According to SOGGA11-X, EuMnSbF (Pmmn, no. 59) (under 4.5 GPa pressure) has a calculated band gap of 2.78 eV.

According to LDA, MgAl2Se4 (I-4) has a calculated band gap of 2.51 eV.

At the HSE06 level, Cs2ThBr2Cl3I (Fmm2) shows a calculated band gap of 4.78 eV.

According to r²SCAN, Ni2AuGa (P4/mmm) (-1.2% biaxial strain in the (001) plane) has a calculated band gap of 0.00 eV.

At the DD-RSH-CAM level, beta-MgCl$_{2}$ (P$\bar{3}$m1, no. 164) shows a calculated band gap of 8.75 eV. In the lab, MgCl2 (R-3m) shows a band gap of 9.2 eV.

According to AM05, Co2PdSn4 (R-3m) (+0.75% biaxial strain in the (0001) plane) has a calculated band gap of 0.00 eV.

At the HSE06 level, RbHgGaF6 (P312) shows a calculated band gap of 5.17 eV.

According to r²SCAN, beta1-Cu$_{3}$Al (+2% isotropic strain within the (111) plane) has a calculated band gap of 0.00 eV.

According to r2SCAN+SOC, Zr3HfCN3 (Amm2) (on the lattice of Zr3NbCN3) has a calculated band gap of 0.00 eV.

According to HISS, In$_{4}$GaPAs$_{4}$ (Imm2, no. 44) has a calculated band gap of 1.06 eV.

According to HSE03, Mo2Zn (P-3m1) (on the lattice of Mo2Al) has a calculated band gap of 0.00 eV.

At the LDA level, Ti$_{4}$C$_{2}$PSe (P$\bar{6}$m2, no. 187) shows a calculated band gap of 0.00 eV.